First-principles data

| compound | functional | shortest bond from adsorbate O to surface Ir [Å] | O-H bond length within the adsorbate [Å] |
|---|---|---|---|
| H2O/Ir(100) | rev-vdW-DF2 | 2.27 | 0.98 |